Computed values

Task: estimate the PBEsol result for GaVSe4 (Pnc2).
Answer: formation energy -0.42 eV/atom